Simulation summary

MgTe$_{2}$Tl$_{2}$ (Ibam, #72) | HSE06 | calculated least direct gap: 1.89 eV | calculated band gap with spin-orbit coupling: 1.52 eV